Calculated properties

With HSE06, we obtain for F on S's site in pyrite-type RuS2 [Pa-3] a (1+/0) thermodynamic transition level above the valence band edge of 1.03 eV and a (1+/0) thermodynamic transition level below the conduction band edge of 0.71 eV.